Calculated properties

At the r2SCAN with HSE06 band edges level, a substitutional P impurity at the Ga site in zinc-blende gallium(III) arsenide (growth conditions most conducive to defect formation) shows an E_f(q = +2, E_F = E_VBM) of 0.74 eV, an E_f(q = +1, E_F = E_VBM) of 1.24 eV, an E_f(q = 0, E_F = E_VBM) of 2.09 eV, an E_f(q = -1, E_F = E_VBM) of 3.67 eV and an E_f(q = -2, E_F = E_VBM) of 5.45 eV.

At the DFT-r2SCAN level, the (010) facet of α-gadolinium pyrosilicate (top layer O (out of 3 O), then O, 2 O (out of 3 O) and Si) shows a m_loc of the uppermost Gd sites of 6.80 Bohr magnetons.

According to DFT-r2SCAN, a randomly substituted solid solution of GdxY1−xVO4 (x = 0.625) (I41/amd, tetragonal) has an average sphere-integrated spin moment magnitude per Gd atom of 6.87 Bohr magnetons.

According to r2SCAN+rVV10 with HSE06 band edges, Cr on Sb's site in rhombohedral SbI3 (R-3) (in equilibrium with the phases into which the crystal would decompose) has a defect formation energy E^f for a mid-gap Fermi level of 0.22 eV.

At the r2SCAN with HSE06 band edges level, a substitutional Si impurity at the vanadium site in orthorhombic indium vanadate (remark: further charges may be stable) shows a zero-phonon transition energy for electron capture by the q = 0 defect of 2.84 eV, a structural relaxation energy after a defect of charge 0 captures an electron of 1.02 eV, an average phonon energy for electron capture in charge state 0 of 69 meV, a lower bound to the Huang-Rhys S factor for electron capture at a centre in charge state 0 of 14.8, a classical nonradiative multiphonon (NMP) barrier for electron capture in charge state 0 of 0.82 eV and a luminescence band maximum for radiative capture of an electron by the defect with charge 0 of 1.83 eV.

According to r2SCAN with HSE06 band edges, a substitutional Li impurity at the Ca site in tetragonal CaCuN (P42/mmc, tetragonal) (growth conditions most conducive to defect formation) has an E_f(q = 0, E_F = E_VBM) of 2.52 eV and an E_f(q = -1, E_F = E_VBM) of 2.60 eV.

At the DFT-r2SCAN level, the (10-10) surface of Sc5Si3 (P63/mcm) (ending in ScSi over Sc) shows an E_vac − E_F of 3.27 eV.

According to DFT-r2SCAN, tetragonal SmRh2B2C (I4/mmm, tetragonal) has a nearest-neighbour bond length d(B–C) of 1.50 Å, a nearest-neighbour bond length d(Rh–B) of 2.19 Å and a nearest-neighbour bond length d(Sm–C) of 2.70 Å.

At the r2SCAN+rVV10 level, the (110) facet of orthorhombic Ba3P2O (Pbam, orthorhombic) (top layer 2 Ba, then P and, on the other side, top layer Ba, then Ba and P) shows a surface energy γ̄ (mean of top and bottom surfaces) of 0.67 J/m², a depth of empty surface states below the conduction band minimum of 0.31 eV and a half the trace of the mean surface stress tensor (tensile positive) of 0.2 N/m.

At the PBE0 level, Ca on Ga's site next to Mg on Ga's site in beta-Ga2O3 (C2/m) shows an E_bind for Ca_Ga^{0} + Mg_Ga^{0} -> (Ca_Ga-Mg_Ga)^{0} (> 0 is attractive) of 0.17 eV, an E_bind for Ca_Ga^{-} + Mg_Ga^{0} -> (Ca_Ga-Mg_Ga)^{-} (> 0 is attractive) of -0.09 eV and an E_bind for Ca_Ga^{-} + Mg_Ga^{-} -> (Ca_Ga-Mg_Ga)^{2-} (> 0 is attractive) of -0.46 eV.

At the DFT-r2SCAN level, the (10-10) surface of IrO3 (R-3c) (ending in 0.5 O (out of IrO3) over half a plane of IrO3 and IrO3) shows an E_vac − E_F of 6.97 eV.

According to r2SCAN with HSE06 band edges, an O vacancy defect in monoclinic Na2CaZrSi2O7F2 (P21/c, monoclinic) (Wyckoff position 4e at (0.13, 0.52, 0.23)) (remark: further charges may be stable) has a PL FWHM (300 K, electron capture, initial charge +1) of 0.84 eV.

According to DFT-r2SCAN, the (010) surface of La2SnO2S3 (Pnma) (ending in half a plane of SnS over S, from the bulk band edges) has a conduction band minimum below the vacuum level of 3.81 eV.

According to r2SCAN+rVV10, the (010) facet of triclinic Y6IrI10 (P-1, triclinic) (top layer I, then I and Y, from the bulk band edges) has an ionisation energy of 4.05 eV.

At the r2SCAN with HSE06 band edges level, a substitutional Sb impurity at the Al site in wurtzite aluminum nitride (P63mc, hexagonal) shows a number of singly occupied orbitals in the +2 charge state of 0.00, a number of singly occupied orbitals in the +1 charge state of 1, a number of singly occupied orbitals in the 0 charge state of 0.00, a number of singly occupied orbitals in the -1 charge state of 1 and a number of singly occupied orbitals in the -2 charge state of 0.00.

At the DFT-r2SCAN level, the (001) surface of BaNb7O9 (P4/mmm) (ending in BaO over 2 O and, on the other side, ending in 2 O over Nb) shows a surface energy γ̄ (mean of top and bottom surfaces) of 1.10 J/m² and a half the trace of the mean surface stress tensor (tensile positive) of 2.1 N/m.

At the DFT-r2SCAN level, the (110) facet of tetragonal CuBe2GaS4 (I-42m, tetragonal) (top layer CuGaS2, then Be2S2 and, on the other side, top layer Be2S2, then CuGaS2) shows a surface energy γ̄ (mean of top and bottom surfaces) of 0.61 J/m², a filled surface-state position with respect to the VB maximum of 0.27 eV, a depth of empty surface states below the conduction band minimum of 0.24 eV and a half the trace of the mean surface stress tensor (tensile positive) of 0.2 N/m.

At the r2SCAN with HSE06 band edges level, a substitutional Li impurity at the Ca site in monoclinic Ca3Ga2N4 (C2/c, monoclinic) (Wyckoff 4e, fractional coordinates (0, 0.1, 0.25), defect formation energy minimized over allowed chemical potentials) shows an E_f(q = +1, E_F = E_VBM) of 2.56 eV, an E_f(q = 0, E_F = E_VBM) of 2.15 eV and an E_f(q = -1, E_F = E_VBM) of 2.17 eV.

At the DFT-HSE06 level, a substitutional Mg impurity at the Na site in β-sodium gallate (remark: further charges may be stable) shows an E(+/0) - E_VBM of 4.53 eV and a donor ionization energy (+/0) of 0.13 eV.

At the DFT-HSE06 level, a substitutional N impurity at the O site next to a substitutional Ti impurity at the Mg site in B1 magnesia (remark: N_O(+4) may not be converged) shows an E_bind for Fermi energy at the valence band edge (> 0 is attractive) of -1.55 eV.

According to r2SCAN with HSE06 band edges, a substitutional As impurity at the Sb site in half-Heusler YPdSb (F-43m, cubic) (growth conditions most conducive to defect formation) has a defect formation energy E^f for a mid-gap Fermi level of 0.42 eV.

According to DFT-r2SCAN, the (100) facet of tetragonal BaZnSbF (P4/nmm, tetragonal) (top layer BaZnSbF, then BaZnSbF) has a specific surface energy of 0.54 J/m².

According to DFT-HSE06, Al on C's site next to O on C's site in C (Fd-3m) has an E_bind for Al_C^{0} + O_C^{+} -> (Al_C-O_C)^{+} (> 0 is attractive) of 4.64 eV, an E_bind for Al_C^{-} + O_C^{+} -> (Al_C-O_C)^{0} (> 0 is attractive) of 4.50 eV, an E_bind for Al_C^{-} + O_C^{0} -> (Al_C-O_C)^{-} (> 0 is attractive) of 3.60 eV and an E_bind for Al_C^{-} + O_C^{-} -> (Al_C-O_C)^{2-} (> 0 is attractive) of 3.07 eV.

At the DFT-HSE06 level, the (001) surface of Sr2RuO5 (Pnma) (ending in Sr over O, from the bulk band edges) shows an ionisation energy of 4.43 eV.